Computed values

| formula | space group | method | remark | result |
|---|---|---|---|---|
| ZnSr2O3 | Immm, no. 71 | GGA-PBEsol | - | reciprocal of the direction-averaged inverse hole effective mass 1.568 mₑ; shear modulus (VRH average) 50.50 GPa; VRH-averaged elastic modulus E 129.9 GPa; Poisson's ratio (Hill) 0.286; longitudinal acoustic velocity (polycrystalline average) 5.564 km s⁻¹ |
| BeCd3S2Te2 | Fmm2 | GGA-PBEsol | - | reciprocal of the direction-averaged inverse hole effective mass 0.396 mₑ; shear modulus (VRH average) 20.32 GPa; VRH-averaged elastic modulus E 54.18 GPa; Poisson's ratio (Hill) 0.333; longitudinal acoustic velocity (polycrystalline average) 3.895 km s⁻¹ |
| Rb2ZnCl2Br2 | I4/mmm | r²SCAN | doubtful | reciprocal of the direction-averaged inverse hole effective mass 1.975 mₑ |
| Au3KS2 | P-3m1, no. 164 | r²SCAN | - | reciprocal of the direction-averaged inverse hole effective mass 0.450 mₑ |